Computed values

Q: What does ωB97X-D3(BJ) give for gaseous Ti(C5Me5) (name: (pentamethylcyclopentadienyl)titanium) (remark: a ground state's spin is unsure)?
A: The q_Hirshfeld(Ti) is 0.05 e, the Hirshfeld charge on the pentamethylcyclopentadienyl ligand is -0.05 e, the Hirshfeld atomic spin population of titanium is 2.79 and the Hirshfeld spin population on the pentamethylcyclopentadienyl ligand is 0.21.

Q: What does r2SCAN+rVV10 give for the reaction [C2H5S]* + HfCp(NMe2)3 → NMe2* + [C2H5S]Hf(C5H5)(NMe2)2 (HfCp(NMe2)3 = (cyclopentadienyl)tris(dimethylamido)hafnium) at a full inhibitor layer of ethanethiol (bound by EtSH → C2H5S* + ½ H2; 6.1 per nm²) on bare Cu(111) (1.48 nm² cell) (remark: not checked against measurements; a higher saddle may lie on the way; a surface atom is drawn up, over an unknown barrier; an inhibitor lifts off the surface, over an unknown barrier; an unconfirmed saddle)?
A: The E_TS relative to the separated reactants is 2.15 eV and the surface reaction barrier starting from the adsorbed state is 2.68 eV.

Task: estimate the ωB97M-V/C-PCM//B3LYP-D4 result for the breaking of the Si-N bond in a cluster model of SiCN, Si(NH2)3-N(CH3)SiH3, on reaction with HF2⁻ in the aqueous phase (associative pathway, 3 additional explicit waters, etchant concentration 1 mol/L) (remark: this method missed its lab check; the change with temperature is unreliable; probably overstates the barrier, as another protonated group would leave first; ωB97M-V's Si-N barriers are far below those from measured etch rates).
Answer: log10 of the Eyring rate constant per bond (s⁻¹) at 80 °C and 1 M etchant 1.7

Q: What does rev-vdW-DF2 give for the reaction Rh(CH3CH(CH2)CH3)F* → RhF* + CH3CH(CH2)CH3* on Al/Rh-terminated RhAl(110) (remark: further bonds break past the saddle)?
A: The rhodium-carbon distance in the activated complex (bond being broken) is 2.97 angstrom, the magnitude of the imaginary frequency at the transition state in the rigid-slab approximation is 67 1/cm, the Bader charge on the adsorbate in the transition state (net) is -1.71 e and the ΔE_ZPE‡ for the forward reaction is -0.02 eV.

Q: What does r2SCAN+rVV10 give for one Ne atom on free-standing graphene with a six-atom hole (one ring)?
A: The ΔZPE at the permeation transition state relative to the gas phase is 0.013 eV.

Q: What does RPBE//rev-vdW-DF2 give for the reaction Ti(CH3CH(CH3)O)2(NH3)* → Ti(CH3CH(CH3)O)(NH3)* + CH3CH(CH3)O* on N/Ti-terminated TiN(100)?
A: The activation energy (E_a) relative to the adsorbed reactant state is 1.30 eV.

Q: What does ωB97M-V/SMD//B3LYP-D4 with 12 explicit outer waters give for the ligand exchange [Ca(H2O)8]²⁺ + C6H4O2²⁻ ⇄ [Ca(C6H4O2)(H2O)6]⁰ + 2 H2O in aqueous medium (ligand, in any protonation state: catecholate) (remark: this method missed its lab check; the method's mean absolute error on like measurements is 1.8 log units)?
A: The base-10 logarithm of the binding constant K at 25 °C is 6.8 and the standard Gibbs free energy of reaction at 25 °C is -38.9 kJ mol⁻¹.

Q: What does r2SCAN+rVV10 give for tetragonal (P42/nmc) ZrO2 with Ga on 6.25% of the cation sites and F on 3.12% of the anion sites (stress-free, one quasi-random Zr30Ga2O62F2 cell)?
A: The ECN(F) is 3.1 and the mean bond length around F is 2.232 angstrom.

Task: estimate the rev-vdW-DF2//r2SCAN+rVV10 result for the reaction MoCp2H2 → MoH(C5H5)2* + H* (MoCp2H2 = bis(cyclopentadienyl)dihydridomolybdenum) at a full inhibitor layer of butanethiol (bound by BuSH → C4H9* + S* + ½ H2; 2.7 per nm²), less one molecule per cell, on bare W(110) (1.48 nm² cell) (remark: not checked against measurements; its electronic state is in doubt; the inhibitors move aside, over an unknown barrier).
Answer: E_TS relative to the separated reactants -1.98 eV, surface reaction barrier starting from the adsorbed state 0.50 eV and transition-state destabilization by the inhibitor (positive if raised), inhibited minus uninhibited surface at their respective best sites 2.49 eV

Task: estimate the PBEsol + Kubo-Greenwood result for amorphous CaSi (melt-quenched, atoms at rest) (remark: the same calculation in r2SCAN missed its lab check on glasses; the true value may be far higher, owing to localization; it may even be an insulator; a learned potential made the glass).
Answer: residual electrical resistivity 908 uOhm cm

Q: What does r2SCAN+rVV10 with spin–orbit coupling give for a neighbouring pair of Se vacancies in one Se sublayer of free-standing monolayer 1T-ZrSe2 (remark: a shallow level, mostly set by the cell's size; depends on the cell's size; an unsure charge correction; such values missed their lab check)?
A: The charge-state transition level (+/2+) referenced to the VBM is 0.30 eV, the charge-state transition level (+/2+) under the CBM is 0.39 eV and the defect level ε(+2/+1) with respect to the vacuum level is -5.54 eV.

Q: What does r2SCAN+rVV10//rev-vdW-DF2 give for the reaction Co(iPr-amd)2* → Co(CH3CH(CH2)NC(CH3)NCH(CH3)CH3)(iPr-amd)* + H* on Co/Si-terminated CoSi(100) (iPr-amd: N,N'-diisopropylacetamidinate) (remark: this method puts whole depositions too far uphill; the energy of spin polarization is rev-vdW-DF2's; close to its periodic image, so may depend on the cell's size; may be bound too weakly, as this method favours another spin; the slab's lower magnetic state isn't used)?
A: The reaction energy E_rxn, non-interacting separate adsorbates is -0.29 eV.

Task: estimate the r2SCAN+rVV10 result for adsorbed SiCl4 on hydroxylated bixbyite-type Y2O3(111), 3.1 bridging OH/nm² (coverage 0.52 × 10¹⁴ cm⁻², molecular state) (remark: at best metastable, as a reacted form is lower in r2SCAN+rVV10).
Answer: d_min(Cl_ads-Y_surf) 2.82 angstrom, d_min(Si_ads-O_surf) 1.63 angstrom, shortest O-H···Cl hydrogen bond length, from surface H to acceptor Cl 2.12 angstrom and largest Si-Cl bond length change upon adsorption 0.342 angstrom

Q: What does PBE0-D3(BJ)//ωB97X-D3(BJ) give for the gas-phase reaction Al(CH3CH(CH3)O)(CH3)2 + SiH3NHSiH3 → Al(N(SiH3)2)(CH3)2 + CH3CH(CH3)OH (second reactant: a molecular model of an imide bridge; surface modeled: silicon nitride) (remark: not checked against measurements)?
A: The reaction enthalpy ΔH_r (298 K) is 27.2 kJ mol⁻¹.

Task: estimate the DFT (r2SCAN) result for titanium-doped tetragonal-phase ZrO2 (P42/nmc), doping level 6.25% of cation sites (epitaxial constraint: polar phase (001), biaxial strain -2%, orientation of lowest energy for this phase, 1 SQS, Zr30Ti2O64) (remark: the same calculation in r2SCAN+rVV10 missed its lab check).
Answer: ΔE vs. polar Pca21 film 14.8 meV per formula unit

Q: What does ωB97M-V//r2SCAN+rVV10 with a CCSD(T) cluster correction give for the etch step (*C)3Si(OH) + HF(g) + HF(g) → (*C)3SiF + HF(g) + H2O(g) (HF replacing OH, with a second HF as the proton's relay) on 4H-SiC(0001), with one OH on each top Si atom (0.98 nm² surface cell) (remark: r2SCAN+rVV10 missed its lab check on barriers; on the hexagonally stacked one of this polytype's two terraces)?
A: The E(TS) − E(adsorbed state) is 2.15 eV, the transition state energy with respect to the separated reactants is 1.22 eV and the E_a,rev (from the adsorbed products) is 2.25 eV.

Task: estimate the rev-vdW-DF2//r2SCAN+rVV10 result for the etch step (*O)SiF3 + CF4(g) → *OCF3 + SiF4(g) (CF4 breaking the last Si-O back bond; once the site has reacted with 2 HF) on α-cristobalite SiO2(101) with 4.9 F per nm² (1.63 nm² cell) (remark: not checked against measurements).
Answer: adsorption energy E_ads before reaction (negative = exothermic) -0.13 eV, overall reaction energy (isolated reactants to isolated products) -0.08 eV, energy change on forming the adsorbed products from the separated reactants -0.22 eV and desorption energy of the gas-phase product 0.14 eV

Task: estimate the DFT (r2SCAN) result for an In atom (bonded to 6 O; 2.89 Å from the defect) at interstitial H (charge -1; as a hydroxyl; nearest metals Ga at 2.5 Å, In at 2.6 Å, In at 2.9 Å, Ga at 3.0 Å and In at 3.1 Å) in amorphous ternary oxide containing indium and gallium in a mole ratio of 3 to 1 (remark: such values missed their lab check, which had only other elements; a learned potential made the glass; metals trap two of the electrons, and in HSE06 such forms are almost never as stable as charge +1; the sign means little, as η is near 1).
Answer: C_Q (e²qQ/h) of ¹¹⁵In -152 MHz and EFG asymmetry parameter η 0.92

Q: What does ωB97M-V//ωB97X-D3(BJ) give for the gas-phase dissociation SnFBr⁻ → SnF + Br⁻ (remark: not checked against measurements)?
A: The E_diss at 0 K is 1.58 eV.

Q: What does binary-encounter-Bethe (BEB) theory on Hartree-Fock orbitals with an ωB97M-V threshold give for gaseous BH2(NMe2) (name: (dimethylamino)borane) (remark: not checked against measurements)?
A: The 10 eV total electron ionisation (EI) cross-section is 0.0481 Å², the 12 eV total electron ionisation (EI) cross-section is 0.317 Å², the 15 eV total electron ionisation (EI) cross-section is 1.02 Å², the 20 eV total electron ionisation (EI) cross-section is 3.13 Å², the 30 eV total electron ionisation (EI) cross-section is 6.50 Å² and the 50 eV total electron ionisation (EI) cross-section is 9.35 Å².

Task: estimate the DFT-PBEsol result for Lu-doped wurtzite AlN with Lu on 4.17% of cation sites (σ = 0, monodomain, single SQS configuration, Al46Lu2N48) (remark: not checked against measurements).
Answer: stress-form piezoelectric constant (e33) 1.65 C/m², stress-form piezoelectric constant (e31) -0.65 C/m², stress-form piezoelectric constant (e15) -0.35 C/m² and e31,eff of a substrate-clamped thin film -1.21 C/m²

Task: estimate the ωB97M-V//ωB97X-D3(BJ) result for the gas-phase dissociation ZrCl3(OEt)⁻ → ZrCl3 + OEt⁻ (remark: not checked against measurements).
Answer: E_diss at 0 K 4.42 eV

Task: estimate the r2SCAN+rVV10 result for a free-standing (111) film of 5 cation layers cut from polar orthorhombic (Pca21) ZrO2 (polar axis c, with 1 H2O taken up on each face and 1 × (H⁺ taken off on the positive face and H⁺ added on the negative face) per 46 Å² cell) (remark: not checked against measurements).
Answer: mean d(M–O_3c) at the P⁻ surface 2.14 angstrom, mean Bader charge q_B of oxygen with 3 cation neighbours at the negatively polarised face -1.33 e, mean d(M–O_4c) at the P⁻ surface 2.19 angstrom, mean Bader charge q_B of oxygen with 4 cation neighbours at the negatively polarised face -1.35 e, mean bond distance to the cation for 1-coordinate OH on the negatively polarised face 2.07 angstrom and mean net charge from Bader analysis of OH with 1 cation neighbour on the polarisation's negative face -0.67 e

Task: estimate the scalar-relativistic CCSD(T) result for a single gas-phase pair of neutral C and Pd atoms (lowest state identified, atoms colliding head-on, vs. initial relative kinetic energy) (remark: not checked against measurements).
Answer: apsis of the collision at 1000 eV 0.4085 angstrom and apsis of the collision at 3000 eV 0.2636 angstrom

Task: estimate the DFT (r2SCAN) result for Si substituting for Al at the Σ5 (310)[001] symmetric tilt grain boundary in CsCl-type NiAl (substituting for Al 1.9 Å from the boundary plane, one solute atom per 0.78 nm²) (remark: not checked against measurements).
Answer: segregation energy relative to a substitutional site in bulk NiAl (negative = favorable segregation) -0.06 eV

Task: estimate the RPBE on rescaled rev-vdW-DF2 geometries result for hafnium incorporated at one Si lattice site 1.4 Å beneath the NiSi2(111) surface (Si-terminated) (remark: the same calculation in rev-vdW-DF2 missed its lab check on pure metals).
Answer: E_f(Hf_Si) with respect to solid Hf and Si 0.61 eV and ΔE_seg (this site minus the equivalent site at 4.6 Å depth) 0.54 eV

Q: What does r2SCAN+rVV10//PBE0-D3(BJ) give for the gas-phase reaction Al(C2H5)2(MeCp) → AlH(C2H5)(MeCp) + C2H4 (remark: the same calculation in ωB97M-V missed its lab check on main-group barriers)?
A: The transition-state enthalpy relative to reactants at 298 K, one step is 141.4 kJ mol⁻¹.

Task: estimate the optB88-vdW//r2SCAN+rVV10 result for the reaction N-H* + BuCCH → N-(BuCCH·H)* (BuCCH = 1-hexyne) on a-Si3N4 with 4.3 NH2/nm² and 4.3 NH/nm² (1.16 nm² supercell) (remark: not checked against measurements; its edge-sharing tetrahedra may be unusually reactive; one patch of a glass that a learned potential made; the slab has a lower form).
Answer: energy change of reaction from isolated reactants to adsorbed products -1.88 eV

Q: What does PBEsol (partly with r2SCAN force constants) + T-matrix and Boltzmann transport give for magnesium on the gallium site in cubic gallium(III) antimonide (net charge -1 per defect, number density 1 x 10^20/cm^3, scattering by free charge carriers excluded) (remark: the same calculation in r2SCAN missed its lab check on dopants that give free carriers; the host's gap nearly or wholly closes in this functional)?
A: The ⟨τ_ph-def⁻¹⟩ at 0.5 THz (mass difference only) is 0.0095 ns⁻¹, the ⟨τ_ph-def⁻¹⟩ at 1 THz (mass difference only) is 0.22 ns⁻¹, the ⟨τ_ph-def⁻¹⟩ at 1.5 THz (mass difference only) is 3.6 ns⁻¹, the ⟨τ_ph-def⁻¹⟩ at 2 THz (mass difference only) is 9.4 ns⁻¹ and the ⟨τ_ph-def⁻¹⟩ at 3 THz (mass difference only) is 1.5 ns⁻¹.

Task: estimate the HSE06 on r2SCAN geometries result for an O atom (bonded to 2 In, 1 Ga and 1 Zn; 3.98 Å from the defect) at interstitial H (charge -1; as H on metal; nearest metals In at 1.9 Å, In at 2.0 Å, Zn at 3.1 Å, Zn at 3.2 Å and In at 3.3 Å) in amorphous indium gallium zinc oxide with an atomic ratio of In:Ga:Zn = 2:1:2 (remark: such values missed their lab check; a learned potential made the glass; the structure isn't a minimum in HSE06; usually not the lowest form at this charge).
Answer: ¹⁷O quadrupole coupling C_Q (eQV_zz/h) -1.45 MHz

Task: estimate the RPBE//rev-vdW-DF2 result for the reaction Rh(Cp)* → Rh(cyclo[CCHCHCHCH])* + H* on Si-terminated MnP-type RhSi(011) (axes b < a < c) (remark: the barrier may be too low, as DFT didn't follow the whole path).
Answer: activation energy (E_a) relative to the adsorbed reactant state 2.05 eV

Task: estimate the DFT (r2SCAN) result for an H atom (of a hydroxyl; nearest O at 0.969 and 2.36 Å; its O has In at 2.19 Å (which has 5 O), In at 2.48 Å (6 O), In at 2.56 Å (6 O)) at interstitial H (charge +1; as a hydroxyl; nearest metals Zn at 2.3 Å, Zn at 2.5 Å, In at 2.6 Å, Zn at 2.9 Å and In at 2.9 Å) in amorphous In-Zn oxide (In:Zn = 1:1) (remark: such values missed their lab check, which had only other elements; a learned potential made the glass).
Answer: quadrupolar coupling C_Q(²H) 0.295 MHz and EFG asymmetry parameter η 0.04